Computed values

Q: What does HSEsol give for K4IClBr2 in I-4 (+2.25% biaxial strain in the (001) plane, other dimensions held)?
A: The calculated band gap is 4.89 eV.

Task: estimate the SevenNet-0 (machine-learned potential) result for Nb3ZrO6 in R-3.
Answer: elastic constant C44 54.41 GPa, Poisson's ratio (Hill average) 0.337, longitudinal speed of sound in a polycrystal 5.795 km/s, transverse speed of sound in a polycrystal 2.872 km/s and elastic Debye temperature 393.8 K

Task: estimate the HSE06 result for L12 MnNi3 in Pm-3m (+0.8% biaxial strain in the (001) plane).
Answer: density of states within about 0.2 eV of the Fermi level 0.314 states/eV per atom, spin polarisation near the Fermi level -23.06 %, largest spin moment on one atom 3.953 μB, energy relative to the unstrained cell 0.610 meV/atom and mean in-plane stress, positive in tension 1.023 GPa
Experiment gives unstrained MnNi3 (Pm-3m) an ordered moment of 3.2 μB (for Mn, ordered alloy).

Task: estimate the HSE06 result for Al2InNP2 in Cm.
Answer: formation energy -0.55 eV/atom

Q: What does SG4 give for HgCd2MgSSe3 in Pm?
A: The mean electron effective mass is 0.07 m_e.

Q: What does HSE06+BSE give for ZnMgO2 in P-6m2 (at 4 GPa)?
A: The refractive index at 589 nm with excitons is 1.968.

Task: estimate the PBEsol result for YSm2Cd in P4mm.
Answer: volume 30.1 Å³/atom

Task: estimate the PET-MAD-S 1.6 (machine-learned potential) result for Ge3Si2C in I-4m2.
Answer: lowest optical phonon at the zone centre (negative if imaginary) 100.1 cm⁻¹

Task: estimate the r2SCAN result for Ru2MoTi3 in Cmmm.
Answer: electron-phonon coupling constant λ 0.617 and electrons' mean free path at 300 K 6.460 nm

Q: What does SevenNet-0 (machine-learned potential) give for CeScSi in I4/mmm (-1% biaxial strain in the (001) plane)?
A: The energy relative to the unstrained cell is 1.577 meV/atom and the mean in-plane stress, positive in tension is -1.072 GPa.

Task: estimate the PBEsol result for Mn2As2O7 in C2/m (remark: not the ground state).
Answer: formation energy -1.32 eV/atom

Task: estimate the PET-OMat-S (machine-learned potential) result for Ag3CaSi2 in P6/mmm.
Answer: lowest optical phonon at the zone centre (negative if imaginary) 46.34 cm⁻¹

Q: What does optB88-vdW give for NiHf4Si in I422?
A: The formation energy is -0.48 eV/atom.

Q: What does r2SCAN+D3(BJ) give for MgK2H3F in Immm (+2% biaxial strain in the (001) plane) (remark: without LO-TO splitting)?
A: The highest zone-center phonon frequency is 1175 cm-1.

Q: What does r2SCAN give for In2NaCl3 in C2/m?
A: The density is 3.475 g/cm³, the mean distance to the nearest neighbour is 2.893 Å and the mean distance from Cl to its 6 nearest neighbours is 3.086 Å.

Task: estimate the r2SCAN+D3(BJ)-ATM result for VGaO4 in Cmcm.
Answer: static dielectric constant 10.3

Task: estimate the HISS result for TiAg2BaF8 in P2/m (at 2 GPa).
Answer: calculated smallest direct gap 4.412 eV

Task: estimate the PBEsol result for SnPbTeSe in P2_1/m (+3.6% shear strain between [100] and [010]).
Answer: energy relative to the unstrained cell 3.612 meV/atom and shear stress 1.097 GPa

Q: What does LDA give for Ge4S3Se3Te2 in P3m1?
A: The density of states within about 0.4 eV of the Fermi level is 0.491 states/eV per atom.

Q: What does HSEsol give for PdY in Cmcm?
A: The lowest optical phonon at the zone centre (negative if imaginary) is 94.29 cm⁻¹.

Task: estimate the SCAN result for SnCdPb2Se4 in R3m (+0.8% uniaxial strain along [0001]).
Answer: calculated band gap 0.51 eV

Task: estimate the WC result for Cu2NbTiSi4 in P4mm.
Answer: formation energy -0.51 eV/atom

Q: What does MACE-MPA-0+D3(BJ) (machine-learned potential) give for chalcopyrite GaCuTe2 in I-42d (-1.5% uniaxial strain along [110])?
A: The energy relative to the unstrained cell is 1.251 meV/atom and the uniaxial stress, positive in tension is -0.986 GPa.

Task: estimate the LDA result for SnSi in Cm.
Answer: calculated band gap 0.27 eV